Simulation summary

Formula; Space group; Case; Functional; Remark; Computed band gap [eV]; measured
SnPbSSe; #8; -; B3PW91; doubtful: the cells may differ in a second way, such as a distortion that only some of them made, so their differences needn't come from the stated change; 0.79; -
Zr2MoN; #71; -; HISS; -; 0.00; -
Y5ScC4; #12; -; GGA-PBEsol; -; 0.00; -
Rb2VCl3F; #71; uniaxially strained by +2.4% along [001]; GGA-PBEsol; not the ground state; 0.00; -
CuPtAl2; #65; lattice fixed to that of IrPtAl2; HSE; -; 0.00; -
CsSbCl6 (cesium hexachloroantimonate(V)); #148; biaxial ε∥ = +1.2%, (0001) plane; HSE; -; 3.32; -
NbW3Al4; #6; -; OFR2; -; 0.00; -
ordered Mg0.75Zn0.25Se; #38; biaxial ε∥ = +1%, (010) plane; DD-r2SCANH; -; 3.92; -
CaMg2As2; #164; -; HSE; -; 1.86; -
Mg2ZrIn; #12; -; HSE12s; -; 0.00; -
Al3P2As; #44; biaxial ε∥ = -1.6%, (001) plane; DFT-LDA; -; 1.17; -
ordered Mg0.5Zn0.5S; #115; -; HSE; -; 3.71; -
Pd5Ge7; #107; -; HSE; -; 0.00; -
PdNiF6; #148; -; r2SCANh; -; 2.93; -
C54 TiSi2; Fddd; +0.8% biaxial strain in the (100) plane; HSE; -; 0.00; unstrained TiSi2 (face-centred orthorhombic, Fddd): band gap = 0 eV (a metal, no gap)
Ti2S; P-3m1; on the lattice of Zr2S; HSE12+SOC; -; 0.00; unstrained Ti2S (Pnnm): band gap = 0 eV (metallic, no gap)
Sr2FeAgO6; R-3; -; PBEsol+SOC; -; 0.00; -
Pd3B; #182; -; OFR2; -; 0.00; Pd3B (Pnma): band gap = 0 eV (metallic, no gap)
PtRh3; #25; -; r²SCAN; -; 0.00; -
BaAuZn3; #107; -; HISS; doubtful: it relaxed to a cell whose proportions differ from the given one's by over 8%; 0.00; -
Sr2ZnGa3; #8; -; HSE03; -; 0.00; -
LiRuF6; #149; -; GAM; -; 1.42; -
Na2ZnSnTe4; #82; -; HISS+SOC; -; 2.15; -
Hf2Pd3Ag; P4mm; -0.5% uniaxial strain along [001]; HSE; -; 0.00; -
Sc2YAl2N5; R3m; +3% biaxial strain in the (0001) plane, other dimensions held; HSE; -; 1.29; -
SnPb4Se2Te3; R3m; -; HISS; -; 0.75; -
Mg3Hf5ZrIn3; P-1; -; vdW-DF3-opt1; -; 0.00; -
Cd7Se3Te4; #160; lattice fixed to that of Hg7Se3Te4; HSE; -; 0.99; -
Sc2Co2MnFeGe4; #21; -; r²SCAN; not the ground state; 0.00; -
Al3InSi2O10; #34; lattice fixed to that of Al3GaSi2O10; r2SCAN+rVV10; -; 4.98; -
WZrTa2Ge2; #107; lattice fixed to that of HfZrTa2Ge2; HSE; -; 0.00; -
InBiSb2Se2Te4; #6; -; SCAN; -; 0.21; -